DFT results

Crystal & Symmetry & System & Method & Average DOS within approximately ±0.2 eV of the Fermi level [states/eV per atom] & Strain energy [meV atom⁻¹] & Mean in-plane stress σ$_∥$ (positive = tensile) [GPa] \\
\hline
orthorhombic MoRu$_5$ & No. 65 & (001) plane strained biaxially by +2% & PBEsol & 1.082 & 14.31 & 8.696 \\